| Formula | Symmetry | Theory | Remark | Result |
|---|---|---|---|---|
| Ag2 Si2 Sr1 | I4/mmm | r²SCAN + SOC | not checked against measurements | dimensionless electron–phonon coupling λ_el-ph 0.259; λ_tr (∥ a) 0.274; transport electron-phonon coupling constant λ_tr along c 0.251; ω_log 18.3 meV |
| B2 PdAl | - | r2SCAN meta-GGA | not checked against measurements | dimensionless electron–phonon coupling λ_el-ph 0.431; λ_tr 0.517; ω_log 14.1 meV |
| rocksalt lutetium monosulfide | Fm3̄m | RPBE | not checked against measurements; the phonons aren't converged | dimensionless electron–phonon coupling λ_el-ph 1.02; λ_tr 1.52; ω_log 8.55 meV |
| beta-lithium aluminide | Fd3̄m | DFT (PBEsol) | not checked against measurements | dimensionless electron–phonon coupling λ_el-ph 0.276; λ_tr 0.311; ω_log 19.9 meV |